DFT results

W3VGe2Si6 (Cm) was studied in PBEsol, where its mean distance d_avg of the 10 nearest atoms from the V site equals 2.618 Å.
HfTi2VSi8 (Pm) was studied in r2SCAN, where its mean distance d_avg of the 10 nearest atoms from the V site equals 2.635 Å.
Within PBE, W2VGeSi5 (Cm) is found to have a mean distance d_avg of the 10 nearest atoms from the V site of 2.606 Å.
Within PBE, NbV2Si6 (C2/m) is found to have a mean distance d_avg of the 10 nearest atoms from the V site of 2.601 Å.